{"compound": "monoclinic Nb2PtSe2S4", "space_group": "C2/m, monoclinic", "system": "at T = 300 K", "method": "r2SCAN+rVV10", "remark": "metallic, and in good metals electrons carry most of the heat; the lattice part leaves out scattering by electrons, so may be too high", "phononic part of the thermal conductivity for heat flow along the crystallographic a axis [W/mK]": 2.8, "lattice thermal conductivity along [010] [W/mK]": 27, "lattice thermal conductivity along the c axis [W/mK]": 11}
{"compound": "hexagonal Ba3AlN3 (barium aluminum nitride)", "space_group": "P63/m, hexagonal", "method": "r2SCAN meta-GGA", "1D u_rms(Ba) at 0 K [Å]": 0.041, "1D u_rms(Al) at 0 K [Å]": 0.051, "1D u_rms(N) at 0 K [Å]": 0.068}